DFT results

Zr3N2S in P63/mmc by r²SCAN+rVV10 → solar-weighted absorptance of a planar surface 31 %, plasmonic quality factor −ε$_1$/ε$_2$ at 633 nm 0.64, reflectivity at 633 nm 73 %, luminous transmittance in daylight (10 nm film) 23 %, ΔR between polarizations at 633 nm 11 points
AgO in P6222 by DFT (r2SCAN) → solar-weighted absorptance of a planar surface 50 %, luminous transmittance in daylight (200 nm film) 0.0 %
Mg5Ga3Sn in Amm2 by DFT (r2SCAN) → solar-weighted absorptance of a planar surface 30 %, plasmonic quality factor −ε$_1$/ε$_2$ at 633 nm 0.40, reflectivity at 633 nm 70 %, luminous transmittance in daylight (10 nm film) 12 %, ΔR between polarizations at 633 nm 7 points, average interband ε$_2$ from 800 to 2500 nm 48.2
Ni$_6$Ga$_2$B in Fm$\bar{3}$m, cubic by DFT (r2SCAN) → solar-weighted absorptance of a planar surface 38 %, plasmonic quality factor −ε$_1$/ε$_2$ at 633 nm 0.60, reflectivity at 633 nm 64 %, luminous transmittance in daylight (10 nm film) 33 %
CaCu4Zn2 in I4/mmm by DFT (r2SCAN) → solar-weighted absorptance of a planar surface 26 %, plasmonic quality factor −ε$_1$/ε$_2$ at 800 nm 1.07, reflectivity at 800 nm 79 %, luminous transmittance in daylight (10 nm film) 36 %, ΔR between polarizations at 800 nm 10 points, intermediate-to-maximum principal plasma frequency ratio 1
AuTeSe in P2/c, monoclinic by r²SCAN+rVV10 → solar-weighted absorptance of a planar surface 39 %, plasmonic quality factor −ε$_1$/ε$_2$ at 633 nm 0.24, reflectivity at 633 nm 65 %, luminous transmittance in daylight (200 nm film) 0.0 %, ΔR between polarizations at 633 nm 2 points
PbCu$_2$Te$_3$ in P2$_1$/m, monoclinic by DFT (r2SCAN) → solar-weighted absorptance of a planar surface 56 %, plasmonic quality factor −ε$_1$/ε$_2$ at 633 nm 0.00, reflectivity at 633 nm 36 %, luminous transmittance in daylight (10 nm film) 31 %
Mg$_3$NiZnSn$_3$ in Cm, monoclinic by DFT (r2SCAN) → solar-weighted absorptance of a planar surface 36 %, plasmonic quality factor −ε$_1$/ε$_2$ at 633 nm 0.16, reflectivity at 633 nm 44 %, luminous transmittance in daylight (10 nm film) 36 %, ΔR between polarizations at 633 nm 9 points, red-green coordinate a* minus yellow-blue coordinate b* 19
AuSnSb in P6$_3$/mmc, hexagonal by DFT (r2SCAN) → solar-weighted absorptance of a planar surface 19 %, plasmonic quality factor −ε$_1$/ε$_2$ at 633 nm 1.16, reflectivity at 633 nm 80 %, luminous transmittance in daylight (10 nm film) 14 %, ΔR between polarizations at 633 nm 6 points, average interband ε$_2$ from 800 to 2500 nm 92.4
PbSnTe$_4$ in P$\bar{3}$m1, trigonal by r²SCAN+rVV10 → solar-weighted absorptance of a planar surface 41 %, plasmonic quality factor −ε$_1$/ε$_2$ at 300 nm 1.37, intermediate-to-maximum principal plasma frequency ratio 0.98
PtZnAs in F$\bar{4}$3m, cubic by DFT (r2SCAN) → solar-weighted absorptance of a planar surface 43 %, plasmonic quality factor −ε$_1$/ε$_2$ at 633 nm 0.05, reflectivity at 633 nm 49 %, luminous transmittance in daylight (10 nm film) 34 %
Mg$_4$Pt$_5$ZnGe$_5$ in Pnma, orthorhombic by DFT (r2SCAN) → solar-weighted absorptance of a planar surface 37 %, plasmonic quality factor −ε$_1$/ε$_2$ at 633 nm 0.44, reflectivity at 633 nm 58 %, luminous transmittance in daylight (10 nm film) 32 %, ΔR between polarizations at 633 nm 1 points, intermediate-to-maximum principal plasma frequency ratio 0.85
TiReTc in P3m1, trigonal by DFT (r2SCAN) → solar-weighted absorptance of a planar surface 36 %, plasmonic quality factor −ε$_1$/ε$_2$ at 633 nm 0.00, reflectivity at 633 nm 62 %, luminous transmittance in daylight (10 nm film) 12 %, ΔR between polarizations at 633 nm 4 points, average interband ε$_2$ from 800 to 2500 nm 54.2
Hf$_2$TiC$_2$Cl$_2$ in R$\bar{3}$m, rhombohedral by r²SCAN+rVV10 → solar-weighted absorptance of a planar surface 57 %, plasmonic quality factor −ε$_1$/ε$_2$ at 633 nm 0.00, reflectivity at 633 nm 29 %, ΔR between polarizations at 633 nm 28 points
PdPtBi$_4$ in P4/mmm, tetragonal by r²SCAN+rVV10 → solar-weighted absorptance of a planar surface 32 %, plasmonic quality factor −ε$_1$/ε$_2$ at 800 nm 0.82
CaHgGa in P$\bar{6}$m2, hexagonal by DFT (r2SCAN) → solar-weighted absorptance of a planar surface 34 %, plasmonic quality factor −ε$_1$/ε$_2$ at 633 nm 0.32, reflectivity at 633 nm 74 %, luminous transmittance in daylight (10 nm film) 26 %
YNiAl in P$\bar{6}$2m, hexagonal by DFT (r2SCAN) → solar-weighted absorptance of a planar surface 41 %, plasmonic quality factor −ε$_1$/ε$_2$ at 450 nm 0.25, reflectivity at 450 nm 55 %, ΔR between polarizations at 450 nm 3 points
Y$_2$ScSi$_2$ in P4/mbm, tetragonal by DFT (r2SCAN) → solar-weighted absorptance of a planar surface 52 %, plasmonic quality factor −ε$_1$/ε$_2$ at 633 nm 0.00, reflectivity at 633 nm 46 %, ΔR between polarizations at 633 nm 2 points, intermediate-to-maximum principal plasma frequency ratio 1
A15 trimolybdenum silicide by DFT (r2SCAN) → solar-weighted absorptance of a planar surface 37 %, plasmonic quality factor −ε$_1$/ε$_2$ at 633 nm 0.00, reflectivity at 633 nm 59 %, ΔR between polarizations at 633 nm 0 points, intermediate-to-maximum principal plasma frequency ratio 1
NaCu$_2$S$_2$ in P$\bar{3}$m1, trigonal by r²SCAN+rVV10 → solar-weighted absorptance of a planar surface 59 %, plasmonic quality factor −ε$_1$/ε$_2$ at 633 nm 0.00, reflectivity at 633 nm 7 %
Na$_2$InPb in P4/mmm, tetragonal by r²SCAN+rVV10 → solar-weighted absorptance of a planar surface 21 %, plasmonic quality factor −ε$_1$/ε$_2$ at 633 nm 4.34, reflectivity at 633 nm 68 %, luminous transmittance in daylight (10 nm film) 56 %, ΔR between polarizations at 633 nm 79 points
BaNi$_2$Ge$_2$ in I4/mmm, tetragonal by DFT (r2SCAN) → solar-weighted absorptance of a planar surface 46 %, plasmonic quality factor −ε$_1$/ε$_2$ at 532 nm 0.04, reflectivity at 532 nm 39 %, luminous transmittance in daylight (10 nm film) 47 %, ΔR between polarizations at 532 nm 18 points
AlB2-type MgB2 in P6/mmm by DFT (r2SCAN) → solar-weighted absorptance of a planar surface 27 %, plasmonic quality factor −ε$_1$/ε$_2$ at 633 nm 1.34, reflectivity at 633 nm 69 %, luminous transmittance in daylight (10 nm film) 61 %
Y2Pt2Pb in P4/mbm by DFT (r2SCAN) → solar-weighted absorptance of a planar surface 39 %, plasmonic quality factor −ε$_1$/ε$_2$ at 633 nm 0.00, reflectivity at 633 nm 54 %, luminous transmittance in daylight (10 nm film) 21 %
SrCu$_4$As$_2$ in R$\bar{3}$m, rhombohedral by DFT (r2SCAN) → solar-weighted absorptance of a planar surface 56 %, plasmonic quality factor −ε$_1$/ε$_2$ at 555 nm 0.00, reflectivity at 555 nm 49 %, luminous transmittance in daylight (10 nm film) 25 %, ΔR between polarizations at 555 nm 3 points, intermediate-to-maximum principal plasma frequency ratio 1
tantalum disilicide (TaSi$_2$) in I4/mmm, tetragonal by DFT (r2SCAN) → solar-weighted absorptance of a planar surface 47 %, plasmonic quality factor −ε$_1$/ε$_2$ at 633 nm 0.00, reflectivity at 633 nm 48 %, ΔR between polarizations at 633 nm 11 points, intermediate-to-maximum principal plasma frequency ratio 1
Cd$_3$Si$_8$C$_8$ in P$\bar{3}$m1, trigonal by DFT (r2SCAN) → solar-weighted absorptance of a planar surface 46 %, plasmonic quality factor −ε$_1$/ε$_2$ at 633 nm 0.92, reflectivity at 633 nm 66 %, ΔR between polarizations at 633 nm 19 points, intermediate-to-maximum principal plasma frequency ratio 1, luminous transmittance in daylight (10 nm film) 61 %
SrPb$_3$ in Pm$\bar{3}$m, cubic by DFT (r2SCAN) → solar-weighted absorptance of a planar surface 18 %, plasmonic quality factor −ε$_1$/ε$_2$ at 532 nm 1.75, reflectivity at 532 nm 81 %, luminous transmittance in daylight (10 nm film) 23 %, ΔR between polarizations at 532 nm 0 points
BaHg$_2$CdZn in P4/nmm, tetragonal by DFT (r2SCAN) → solar-weighted absorptance of a planar surface 37 %, plasmonic quality factor −ε$_1$/ε$_2$ at 532 nm 0.38, reflectivity at 532 nm 59 %, luminous transmittance in daylight (10 nm film) 27 %
TlGaSe in P$\bar{3}$m1, trigonal by DFT (r2SCAN) → solar-weighted absorptance of a planar surface 53 %, luminous transmittance in daylight (200 nm film) 0.0 %, reflectivity at 633 nm 55 %, plasmonic quality factor −ε$_1$/ε$_2$ at 633 nm 0.60, ΔR between polarizations at 633 nm 17 points
NaTl$_2$Bi in Fm$\bar{3}$m, cubic by DFT (r2SCAN) → solar-weighted absorptance of a planar surface 40 %, plasmonic quality factor −ε$_1$/ε$_2$ at 300 nm 1.82, reflectivity at 300 nm 75 %, luminous transmittance in daylight (10 nm film) 12 %, ΔR between polarizations at 300 nm 0 points, intermediate-to-maximum principal plasma frequency ratio 1
fluorite-type PtGa$_2$ by DFT (r2SCAN) → solar-weighted absorptance of a planar surface 22 %, plasmonic quality factor −ε$_1$/ε$_2$ at 800 nm 3.12, reflectivity at 800 nm 90 %, luminous transmittance in daylight (10 nm film) 50 %